Pb7S6Se in No. 12, (100) slab, 8.6 Å film
functional: r²SCAN
ionization potential: 4.8 eV

AuCrO2 in No. 166, (11-20) slab, 9.1 Å film
functional: vdW-DF-C09
ionization potential: 4.4 eV

wurtzite indium(III) nitride in No. 186, (11-20) slab, 7.1 Å film
functional: PBE+rVV10L
ionization potential: 5.4 eV

TlSe-type indium monotelluride, (101) slab, 11.0 Å film
functional: GGA-PBE
ionization potential: 4.6 eV

AgAlSSe in No. 9, (010) slab, 12.5 Å film
functional: GGA-PBEsol
ionization potential: 5.8 eV

zirconium dioxide in No. 137, (100) slab, 8.9 Å film
functional: LDA
ionization potential: 5.4 eV

Ca3BN3 in P4/mmm, (110) surface, 10.1 Å film
functional: GGA-PBE
ionization potential: 2.8 eV

ScGaAlN3 in No. 44, (010) slab, 8.8 Å film
functional: GGA-PBE
ionization potential: 4.5 eV